{"compound": "Cs₄SeCl₂", "space_group": "Cmmm", "method": "r2SCAN+rVV10", "dn_avg/dP [10⁻³ per GPa]": 109.34, "max. stress optical coefficient (SOC) [per TPa]": 41.34, "Brillouin figure (n⁷p²/ρv)_max [10⁻⁹ m² s/kg]": 851}
{"compound": "Fr₄SeCl₂", "space_group": "Cmmm", "method": "r2SCAN", "dn_avg/dP [10⁻³ per GPa]": 128.61, "max. stress optical coefficient (SOC) [per TPa]": 60.92, "max. AOFM for longitudinal acoustic waves [10⁻¹⁵ s³/kg]": 312.94, "Brillouin figure (n⁷p²/ρv)_max [10⁻⁹ m² s/kg]": 1113}
{"compound": "Na₂S₃", "space_group": "C2/c", "method": "r2SCAN+rVV10", "dn_avg/dP [10⁻³ per GPa]": 86.37, "max. stress optical coefficient (SOC) [per TPa]": 99.3, "max. AOFM for longitudinal acoustic waves [10⁻¹⁵ s³/kg]": 354.30, "Brillouin figure (n⁷p²/ρv)_max [10⁻⁹ m² s/kg]": 6347.1}
{"compound": "BiKCl₄", "space_group": "P1̄", "method": "r2SCAN+rVV10", "dn_avg/dP [10⁻³ per GPa]": 37.90, "max. stress optical coefficient (SOC) [per TPa]": 40.4, "max. AOFM for longitudinal acoustic waves [10⁻¹⁵ s³/kg]": 78.09, "Brillouin figure (n⁷p²/ρv)_max [10⁻⁹ m² s/kg]": 688.9}
{"compound": "AuKH₃", "space_group": "I4/mmm", "method": "r2SCAN+rVV10", "dn_avg/dP [10⁻³ per GPa]": 191.00, "max. stress optical coefficient (SOC) [per TPa]": 369.7, "max. AOFM for longitudinal acoustic waves [10⁻¹⁵ s³/kg]": 5147.03, "Brillouin figure (n⁷p²/ρv)_max [10⁻⁹ m² s/kg]": 41413.9}
{"compound": "LaTl₃S₃", "space_group": "R3̄", "method": "r2SCAN+rVV10", "dn_avg/dP [10⁻³ per GPa]": 72.57, "max. stress optical coefficient (SOC) [per TPa]": 55.58, "max. AOFM for longitudinal acoustic waves [10⁻¹⁵ s³/kg]": 312.50, "Brillouin figure (n⁷p²/ρv)_max [10⁻⁹ m² s/kg]": 4914}
{"compound": "ZnCN₂", "space_group": "I4̄2d", "method": "r2SCAN", "dn_avg/dP [10⁻³ per GPa]": 7.76, "max. stress optical coefficient (SOC) [per TPa]": 16.52, "max. AOFM for longitudinal acoustic waves [10⁻¹⁵ s³/kg]": 3.07, "Brillouin figure (n⁷p²/ρv)_max [10⁻⁹ m² s/kg]": 158.7}
{"compound": "AlAs", "space_group": "Pbam", "method": "r2SCAN+rVV10", "dn_avg/dP [10⁻³ per GPa]": -5.29, "max. stress optical coefficient (SOC) [per TPa]": 15.48, "max. AOFM for longitudinal acoustic waves [10⁻¹⁵ s³/kg]": 9.40, "Brillouin figure (n⁷p²/ρv)_max [10⁻⁹ m² s/kg]": 11.8}
{"compound": "NaS₂", "space_group": "I4̄2d", "method": "r2SCAN+rVV10", "dn_avg/dP [10⁻³ per GPa]": 43.97, "max. stress optical coefficient (SOC) [per TPa]": 37.9, "max. AOFM for longitudinal acoustic waves [10⁻¹⁵ s³/kg]": 63.06, "Brillouin figure (n⁷p²/ρv)_max [10⁻⁹ m² s/kg]": 2312.3}
{"compound": "BeZn₃B₆O₁₃", "space_group": "R3m", "method": "PBEsol", "dn_avg/dP [10⁻³ per GPa]": 0.09, "max. stress optical coefficient (SOC) [per TPa]": 3.31, "max. AOFM for longitudinal acoustic waves [10⁻¹⁵ s³/kg]": 0.13, "Brillouin figure (n⁷p²/ρv)_max [10⁻⁹ m² s/kg]": 11.4}
{"compound": "BaI₂O₆", "space_group": "C2/c", "method": "r2SCAN+rVV10", "dn_avg/dP [10⁻³ per GPa]": 38.50, "max. stress optical coefficient (SOC) [per TPa]": 46.5, "max. AOFM for longitudinal acoustic waves [10⁻¹⁵ s³/kg]": 65.14, "Brillouin figure (n⁷p²/ρv)_max [10⁻⁹ m² s/kg]": 704}
{"compound": "Al₂Ca₃Si₃O₁₂", "space_group": "Ia3̄d", "method": "r2SCAN", "dn_avg/dP [10⁻³ per GPa]": 0.41, "max. stress optical coefficient (SOC) [per TPa]": 1.58, "max. AOFM for longitudinal acoustic waves [10⁻¹⁵ s³/kg]": 0.06, "Brillouin figure (n⁷p²/ρv)_max [10⁻⁹ m² s/kg]": 8.6}